magnesium hexafluorosilicate (P-31c) / hybrid DFT (HSE06) / calculated smallest direct gap 10.36 eV / calculated E_gap with SO coupling 10.33 eV